DFT results

formula  system  theory  E_ads(H) with this run's functional [eV]
ilmenite-type ZnTiO3(0001) slab  slab: large  DFT-r2SCAN  0.84